Computed values

Calculations on a (100)-oriented Ga1 La1 Ni1 surface in P2<sub>1</sub>/c, no. 14 (spin-paired calculation) with r²SCAN yield a vacuum work function of 2.92 eV.
Calculations on a (100)-oriented zinc metal surface in Fm-3m, no. 225 with r²SCAN yield a vacuum work function of 4.15 eV. As measured, Zn (P63/mmc) has a work function of 4.3 eV (approximate value, photoelectric).
With r2SCAN+rVV10, we obtain for a (111)-oriented Ag1 Hf2 Hg1 Zr4 surface in Pmmm, no. 47 a vacuum work function of 3.56 eV.
Calculations on a (10-10)-oriented Ru3 V1 surface in P6<sub>3</sub>/mmc, no. 194 with r²SCAN yield a vacuum work function of 4.64 eV.
With r²SCAN, we obtain for a (0001)-oriented B4 Hf2 N4 Zr5 surface in P6<sub>3</sub>/mmc, no. 194 a vacuum work function of 4.62 eV.
Calculations on a (210)-oriented N2 Pa1 Th1 surface in P4/mmm, no. 123 with r²SCAN yield a vacuum work function of 2.55 eV.
Calculations on a (001)-oriented Ag1 Ni3 Pd2 surface in P-1, no. 2 with r²SCAN yield a vacuum work function of 5.05 eV.
With r2SCAN+rVV10, we obtain for a (10-1)-oriented Nb1 Ni2 Te3 surface in P2<sub>1</sub>/m, no. 11 (spin-paired calculation) a vacuum work function of 4.75 eV.
Calculations on the (111) surface of Cu2P in Fm-3m with r²SCAN yield a vacuum work function of 4.90 eV.
Calculations on a (10-17)-oriented K1 La4 Te5 surface in R-3m, no. 166 with r2SCAN+rVV10 yield a vacuum work function of 2.78 eV.
With r2SCAN+rVV10, we obtain for a (010)-oriented Ga2 Mg1 Ni1 surface in Cmcm, no. 63 (spin-paired calculation) a vacuum work function of 3.44 eV.
With r²SCAN, we obtain for a (103)-oriented Ga2 Sc1 surface in Imma, no. 74 a vacuum work function of 4.22 eV.
Calculations on a (101)-oriented In4 Sb3 Se1 surface in I-42m, no. 121 with r2SCAN+rVV10 yield a vacuum work function of 4.27 eV.
Calculations on a (0001)-oriented C2 Hf4 In3 surface in P6<sub>3</sub>/mmc, no. 194 with r²SCAN yield a vacuum work function of 4.15 eV.
With GGA-PBEsol, we obtain for a (130)-oriented Bi2 Pt3 Sb1 surface in Cmcm, no. 63 a vacuum work function of 4.28 eV.
With r²SCAN, we obtain for a (112)-oriented Al1 Ni5 P1 surface in P4/mmm, no. 123 (spin-paired calculation) a vacuum work function of 4.92 eV.
With r²SCAN, we obtain for a (311)-oriented N6 Tb5 Zr1 surface in C2/m, no. 12 a vacuum work function of 2.06 eV.
With GGA-PBEsol, we obtain for a (112)-oriented Hf1 Zn1 surface in Cmcm, no. 63 a vacuum work function of 4.10 eV.
With r²SCAN, we obtain for a (010)-oriented B1 Co1 Ni2 surface in Pnma, no. 62 a vacuum work function of 4.37 eV.
Calculations on the (114) surface of TiPt2Cd in I4/mmm with r²SCAN yield a vacuum work function of 4.32 eV.
Calculations on a (103)-oriented Pt3 Sb1 surface in I4/mmm, no. 139 with r²SCAN yield a vacuum work function of 4.62 eV.
With GGA-PBEsol, we obtain for a (01-12)-oriented C25 Hf21 Sc6 surface in R-3m, no. 166 a vacuum work function of 4.23 eV.
With r²SCAN, we obtain for the (10-3) surface of TmZrGa4 in C2/m a vacuum work function of 4.09 eV.
Calculations on a (112)-oriented Ir1 Ni2 Ta1 surface in I4/mmm, no. 139 (spin-paired calculation) with r²SCAN yield a vacuum work function of 5.06 eV.